Computed values

CHC* → CH* + C* on N-precovered Ir(111) (5.8 N/nm²), surface cell area 1.03 nm² by r2SCAN+rVV10//rev-vdW-DF2 (remark: the same calculation in rev-vdW-DF2 missed its lab check on clean surfaces' barriers; the layer rearranges into a higher form than its reference, and a lower one may exist) -> activation energy from the adsorbed reactant 1.41 eV